transition-state theory on ωB97M-V//PBE0-D3(BJ) gives the gas-phase reaction Sc(vinyl)3 → ScH(vinyl)2 + C2H2 (remark: not checked against measurements; the saddle lies below the separated products) a log10 k_uni (s⁻¹) in the high-pressure limit at 200 °C of -4.1, a log10 k_uni (s⁻¹) in the high-pressure limit at 300 °C of -0.6 and a log10 k_uni (s⁻¹) in the high-pressure limit at 400 °C of 1.5.
transition-state theory on CCSD(T)//PBE0-D3(BJ) predicts that the gas-phase reaction SiH3(NMe2) → SiH4 + MeN=CH2 (remark: not checked against measurements) has a log10 k_uni (s⁻¹) in the high-pressure limit at 200 °C of -23.6, a log10 k_uni (s⁻¹) in the high-pressure limit at 300 °C of -17.2 and a log10 k_uni (s⁻¹) in the high-pressure limit at 400 °C of -12.6.
transition-state theory on ωB97M-V predicts that the gas-phase reaction S(OEt)2 → S(OH)(OEt) + C2H4 (remark: not checked against measurements) has a log10 k_uni (s⁻¹) in the high-pressure limit at 200 °C of -13.6, a log10 k_uni (s⁻¹) in the high-pressure limit at 300 °C of -8.8 and a log10 k_uni (s⁻¹) in the high-pressure limit at 400 °C of -5.4.
transition-state theory on ωB97M(2)//PBE0-D3(BJ) gives the gas-phase reaction PbEt2 → PbHEt + C2H4 (remark: not checked against measurements; the saddle lies below the separated products) a log10 k_uni (s⁻¹) in the high-pressure limit at 200 °C of 1.6, a log10 k_uni (s⁻¹) in the high-pressure limit at 300 °C of 3.7 and a log10 k_uni (s⁻¹) in the high-pressure limit at 400 °C of 5.1.
transition-state theory on ωB97M-V//PBE0-D3(BJ) predicts that the gas-phase reaction SiH3(NiPr2) → SiH4 + iPrN=CMe2 (remark: not checked against measurements) has a log10 k_uni (s⁻¹) in the high-pressure limit at 200 °C of -19.7, a log10 k_uni (s⁻¹) in the high-pressure limit at 300 °C of -13.9 and a log10 k_uni (s⁻¹) in the high-pressure limit at 400 °C of -9.9.
transition-state theory on ωB97M-V//PBE0-D3(BJ) predicts that the gas-phase reaction GaEtCl2 → GaHCl2 + C2H4 (remark: not checked against measurements) has a log10 k_uni (s⁻¹) in the high-pressure limit at 200 °C of -9.7, a log10 k_uni (s⁻¹) in the high-pressure limit at 300 °C of -5.8 and a log10 k_uni (s⁻¹) in the high-pressure limit at 400 °C of -3.0.
transition-state theory on CCSD(T)//PBE0-D3(BJ) gives the gas-phase reaction Si(NMe2)3(NiPr2) → SiH(NMe2)3 + iPrN=CMe2 (remark: not checked against measurements) a log10 k_uni (s⁻¹) in the high-pressure limit at 200 °C of -22.0, a log10 k_uni (s⁻¹) in the high-pressure limit at 300 °C of -15.9 and a log10 k_uni (s⁻¹) in the high-pressure limit at 400 °C of -11.6.
transition-state theory on PBE0-D3(BJ) predicts that the gas-phase reaction Mo(OMe)4 → MoH(OMe)3 + HCHO (remark: not checked against measurements; the saddle lies below the separated products; a ground state's spin is unsure; the products need a change of spin) has a log10 k_uni (s⁻¹) in the high-pressure limit at 200 °C of 3.0, a log10 k_uni (s⁻¹) in the high-pressure limit at 300 °C of 4.8 and a log10 k_uni (s⁻¹) in the high-pressure limit at 400 °C of 6.1.